Calculated properties

Q: What does PBEsol ΔSCF on r²SCAN+rVV10 geometries give for an O atom (bonded to C, and to Ir of the surface) of intact adsorbed Mo(CO)6 on Ir(111), with a quarter layer of O in fcc hollows (2×2) (coverage 0.98 per nm²) (remark: not checked against measurements; partly dissociated, with a bond stretched by over 18%; at best metastable, as a reacted form is lower; a bond of the surface opens)?
A: The shift in oxygen 1s binding energy, referred to the vacuum level by adding the adsorbate-free surface's work function, from that of oxygen bonded to carbon in molybdenum hexacarbonyl vapor is -2.25 eV.

Task: estimate the HSE06 ΔSCF result for an O atom (bonded to 2 Al at 1.75 to 1.84 Å and 1 Hf at 2.28 Å; 0.8 Å into the amorphous Al2O3 from the interface) in a stack of orthorhombic Hf0.5Zr0.5O2(100) on amorphous Al2O3 (remark: atoms' shifts narrowly missed their lab check; one small model of the interface; the alloy is an ordered stand-in; includes this model's interface dipole).
Answer: O 1s core-level shift (CLS) from the average BE inside the orthorhombic Hf0.5Zr0.5O2 layer 0.48 eV

Task: estimate the LAK ΔSCF on r²SCAN geometries result for an O atom (bonded to 2 Zr at 2.13 to 2.16 Å and 2 Hf at 2.17 to 2.22 Å; 2.9 Å from the defect's centre; 4.3 Å into the orthorhombic Hf0.5Zr0.5O2 from the electrode's outer plane that the polarization points towards) at C on O's site (1.4 Å outside the electrode's outer plane that the polarization points towards) in a stack of orthorhombic Hf0.5Zr0.5O2 between TiN(111) electrodes with 5.6 more O per nm² (remark: atoms' shifts narrowly missed their lab check; one small model of the interface; the oxide has a head-to-head domain wall; the shift's zero is unsure by a few tenths of an eV).
Answer: core-level O 1s binding-energy shift (relative to the mean line 3 to 5.5 Å from the metal in the orthorhombic Hf0.5Zr0.5O2 without the defect) -0.16 eV

Q: What does r²SCAN ΔSCF on HSE06 geometries give for an O atom (bonded to 1 H at 0.97 Å, 1 Si at 1.71 Å and 1 Hf at 2.17 Å; bonded to the added H; 1.4 Å into the amorphous SiO2 from the SiO2/HfO2 interface nearest the channel's lower face) at interstitial H (charge +1; 1.5 Å into the amorphous SiO2 from the SiO2/HfO2 interface nearest the channel's lower face) in a stack of HfO2/SiO2 on Si(110) (remark: atoms' shifts narrowly missed their lab check; one small model of the interface; a final state kept from drawing electrons into an empty level)?
A: The ΔBE (O 1s, same atom, with defect minus without) is 3.77 eV.